Calculated properties

| Compound | Space group | Method | Result | experiment |
|---|---|---|---|---|
| α-Ca3N2 | - | r2SCANh | E_f -0.9 eV per atom | formation enthalpy = -431 kJ/mol (single crystal, 298 K) |
| Mg5SiP2 | P21/c, no. 14 | r2SCAN+rVV10 | theoretical electronic band gap 1.0 eV | - |